DFT results

Calculations on KH2PO3S (space group Cm, no. 8) with DFT (r2SCAN) yield a conduction-band effective mass of 0.47 m_e.

Calculations on ErI2Br (space group C2/m) with hybrid DFT (HSE06) (remark: 4f levels left out) yield a theoretical bandgap energy of 3.74 eV.

Calculations on AgCsO2 (space group Cmcm, no. 63) with DFT (r2SCAN) yield an average Bader volume of Cs of 36.6 Å3, an average Bader volume of Ag of 19.4 Å3 and an average Bader volume of O of 16.6 Å3.

Calculations on PbFeTe2O6 (space group C2/c, no. 15) with r2SCAN+U+rVV10 yield a net magnetization of 0.40 μB/atom.

With DFT (r2SCAN), we obtain for C14H16B2F4N4 (space group P2_1/c, no. 14) a r2SCAN E_g w/o SOC of 1.89 eV.

Calculations on Ga7InMg3 (space group Cmcm, no. 63) with DFT (r2SCAN) yield an In 5s PDOS per atom integrated over occupied states of 1.2, an occupied In 5s band centre relative to E_F of -5.53 eV, an In 5p PDOS per atom integrated over occupied states of 2.3, an occupied In 5p band centre relative to E_F of -3.07 eV, a Ga 4s PDOS per atom integrated over occupied states of 1.2 and an occupied Ga 4s band centre relative to E_F of -6.16 eV.

With DFT (r2SCAN), we obtain for Sr2AmSbO6 (space group P21/c) a b-axis hole mass m_h,b of 3.3 m_e, a hole mass 6° off the c-axis of 3.9 m_e and an effective mass of holes at 6° to the bc-plane normal of 8.7 m_e.

Calculations on ZrHf6Sc (space group Amm2, no. 38) with DFT (r2SCAN) yield a DOS at E_F of 0.61 per eV per atom.